Computed values

Crystal, Symmetry, Case, Functional, Remark, CBM depth below vacuum [eV], experiment
Ga2AlP2Sb, -, "(11-20) film, about 8 Å thick (on the ordered crystal's own axes), with As for the outermost Sb", HSE06@PBE, -, 3.94, -
Si3AsP2, -, sheet, r²SCAN+D3(BJ), -, 3.96, -
CaCdCl₄, C2/m, "two-dimensional crystal, 2 layers", HSE06@PBE, -, 3.67, -
Al6P3As2Sb, C2, "(100) surface, 6.0 Å film", HSE03, -, 5.06, -
HfSSe, -, two-dimensional crystal, HSE06 hybrid DFT, -, 4.90, -
Ga₂AlP₂As(112̄0) slab, P3m1, 9.8 Å film, DFT (PBE), -, 4.36, -
W2Mo2S5Se3, -, "I substituting for Se (site 2 of 3) in a sheet, 11.1% I", DFT-LDA, doubtful, 3.99, -
BiSbTe₃, R3m, "two-dimensional crystal, 3 layers", PBEsol+D3(BJ), doubtful, 4.56, -
strontium sulfide, -, "(110) thin film, about 8 Å thick, with Ca for the outermost Sr", DFT (PBEsol), -, 2.43, -
alpha-cristobalite SiO2, P41212, "(001) surface, 5.2 Å film", DFT (PBE), -, 4.62, SiO2 (amorphous): electron affinity = 0.9 eV (298 K)
zirconium titanate(001) slab, P2/c, 5.1 Å film, PBE+U, -, 2.82, -
zinc silicon nitride(112̄0) slab, R3m, 6.1 Å film, optB88-vdW, -, 4.18, -